Computed values

surface reaction Si3H8* → SiH3SiH2SiH2* + H* over CoSi(100) (Co/Si termination) at a Me-amd coverage of 3.2 per nm², 1.56 nm² cell, Me-amd: N,N'-dimethylacetamidinate by r²SCAN+rVV10//rev-vdW-DF2 (remark: the same calculation in rev-vdW-DF2 missed its lab check on clean surfaces' barriers; the layer rearranges into a lower form than its reference; the layer has a lower arrangement that the search missed; the slab's lower magnetic state isn't used) → reverse barrier height, Eb,rev, from products at infinite separation on the surface 0.91 eV
TaN(001)/a-Al2O3/TaN(001) MIM structure with 4.8 added oxygen atoms per nm², added Ta atom (bonded to 6 O at 1.86 to 2.35 Å and 1 N at 2.17 Å; 2.4 Å into the amorphous Al2O3 from the electrode's outer plane) at Ta on Al's site (2.4 Å into the amorphous Al2O3 from the electrode's outer plane) in a stack by LAK ΔSCF on r²SCAN geometries (remark: atoms' shifts narrowly missed their lab check; one small model of the interface; the stack has a lower, rebuilt form; a final state screened by an electron from the metal, up to 1 eV under the poorly screened one) → Ta 4f BE shift vs. TaF5(g) (solid from EF, gas from E_vac) -9.63 eV, Ta 4f XPS chemical shift from the mean line of the electrode interior in the defect-free stack 2.02 eV